Q: What does transition-state theory on rev-vdW-DF2//r2SCAN+rVV10 give for the reaction Ru(EtCp)(dmpd) → C14H19Ru* + H* (by C-H scission; Ru(EtCp)(dmpd) = (2,4-dimethylpentadienyl)(ethylcyclopentadienyl)ruthenium) at a full inhibitor layer of aniline (bound by aniline → C6H6N* + ½ H2; 1.9 per nm²), less one molecule per cell, on bare Ru(0001) surface (1.57 nm² surface unit cell, gas-phase pressure of 10 Pa) (remark: not checked against measurements; with estimated vibrations)?
A: The Arrhenius activation energy of the surface reaction starting from the adsorbed state at 250 °C is 0.16 eV, the log10(k/s⁻¹) from the adsorbed state at 250 °C is 11.5, the log10(k_−1/s⁻¹) for the reverse step at 250 °C is 5.6 and the lg of the reactive collision probability at the surface at 250 °C is 0.0.

Task: estimate the LAK on r2SCAN geometries result for an O atom (bonded to 2 In, 1 Ga and 1 Zn; 2.66 Å from the defect) at an O vacancy holding one H (charge -1; as H on metal; the missing O was bonded to 1 In, 1 Ga and 2 Zn; nearest metals In at 1.4 Å, In at 2.1 Å, In at 2.1 Å, Zn at 3.0 Å and Ga at 3.4 Å) in amorphous indium gallium zinc oxide with an atomic ratio of In:Ga:Zn = 4:2:3 (remark: such values missed their lab check; a learned potential made the glass; metals trap two of the electrons, and in HSE06 such forms are almost never as stable as charge +1).
Answer: ¹⁷O quadrupole coupling C_Q (eQV_zz/h) 1.99 MHz

Q: What does optB88-vdW//rev-vdW-DF2 give for the CH$_{3}$ adsorbate layer on the mixed Mo–Si termination of tetragonal MoSi$_{2}$(110) (surface cell area 1.25 nm²) (remark: not checked against measurements; the surface itself rearranges; at best metastable in rev-vdW-DF2; a forced packing, past saturation)?
A: The average adsorption energy per adsorbate at a coverage of 12.8 nm⁻² (negative if bound) is -1.14 eV.

Task: estimate the rev-vdW-DF2 result for AlMe3 adsorbed on TiN(111), with a full layer of NH in the places of the next N (undissociated, 1.08 molecules/nm²) (remark: not checked against measurements; an idealized termination; counts from the monomer, though the vapour can be largely dimers).
Answer: E$_{ad}$ (negative values indicate attraction to the surface) -0.80 eV

Task: estimate the DFT (PBEsol) result for rutile TiO2 ((001) film strained 25% of the way to the lattice of SnO2, space group I212121) (remark: not checked against measurements; its symmetry isn't settled).
Answer: calculated E$_{g}$ 1.9 eV

Q: What does scalar-relativistic r2SCAN give for an isolated pair of neutral Kr and Bi atoms (lowest electronic state found, spin-unrestricted)?
A: The ⟨S^2⟩ at 3.75 Å separation is 3.75.

Task: estimate the transition-state theory on ωB97M-V//r2SCAN+rVV10 result for the reaction N-H* + HfCp(NMe2)3 → N-Hf(NMe2)3* + CpH (first ligand exchange) on NH$_{2}$/NH-terminated β-Si$_{3}$N$_{4}$(0001) (6.0 NH$_{2}$ nm⁻², 6.0 NH nm⁻²) (1.50 nm² surface cell) (remark: r2SCAN+rVV10 missed its lab check on barriers; a higher saddle may lie on the way).
Answer: log10 k$_{ads}$→TS (k in s⁻¹) at 100 °C -16.3, log10 k$_{ads}$→TS (k in s⁻¹) at 200 °C -10.1, log10 k$_{ads}$→TS (k in s⁻¹) at 300 °C -6.1 and log10 k$_{ads}$→TS (k in s⁻¹) at 400 °C -3.2

Task: estimate the r2SCAN+rVV10 result for WF$_{6}$ on a (2×2)-O overlayer at fcc hollows on Ir(111), θ_O = 1/4 ML (undissociated, 0.98 molecules/nm²) (remark: partly dissociated, with a bond stretched by over 18%; a bond of the surface opens).
Answer: adsorbate net charge from Bader analysis -0.31 e and work function change upon adsorption 1.30 eV

Task: estimate the DFT (PBEsol) result for rock salt-type GaN:Mg,Zr (16.7% Mg, 16.7% Zr, relative to all cations) (zero pressure, one Ga$_{32}$Mg$_{8}$Zr$_{8}$N$_{48}$ SQS) (remark: the same calculation in r2SCAN+rVV10 missed its lab check).
Answer: energy referenced to the wurtzite polymorph 372.9 meV per formula unit

Q: What does DFT (PBEsol) give for the band of the bend of OH bonded to Si (mixed with the Si-O stretch of OH bonded to Si; one mode per cell) at the reacting site before the step O-SiH3* + H2O → O-SiH2(OH)* + H2 (earlier: SiH3(NiPr2) binds at O-H and loses NiPr2 as HNiPr2) on α-cristobalite SiO2(101) with 4.9 single silanols per nm² (1.6 nm² cell) (remark: such values missed their lab check in r2SCAN+rVV10)?
A: The harmonic vibrational wavenumber ν̃ is 869 cm⁻¹.

Q: What does RPBE//rev-vdW-DF2 give for adsorbed CH$_{2}$C(O)CHCO on Ni(111) (remark: the same calculation in rev-vdW-DF2 missed its lab check)?
A: The formation energy referenced to gas-phase CH$_{4}$, H$_{2}$O and H$_{2}$ is 7.02 eV.

Q: What does transition-state theory on ωB97M-V//PBE0-D3(BJ) give for the gas-phase reaction InH2Et → InH + C2H6 (remark: not checked against measurements)?
A: The log10[k∞(200 °C)/s⁻¹] is -13.8, the log10[k∞(300 °C)/s⁻¹] is -9.0 and the log10[k∞(400 °C)/s⁻¹] is -5.7.